HSE06 run on B1 LuN, (001) face, 14.3 Å film finished: calculated E_gap = 1.17 eV; vs measured: bulk LuN (rock-salt, Fm-3m): band gap = 1.55 eV
PET-OMAD-S (machine-learned potential) run on orthorhombic CaCu₂Pt₃ intermetallic [Cmmm, orthorhombic] finished: G_VRH = 60.97 GPa, Young's modulus (Voigt–Reuss–Hill average) = 160.5 GPa, maximum zone-centre vibrational frequency of the computational cell = 260.9 cm⁻¹, mixing energy relative to CaCu₅ and CaPt₅ in the P6/mmm structure = -98.86 meV atom⁻¹, Poisson's ratio ν_H in the Hill approximation = 0.316, speed of sound (longitudinal, polycrystalline) = 4.218 km/s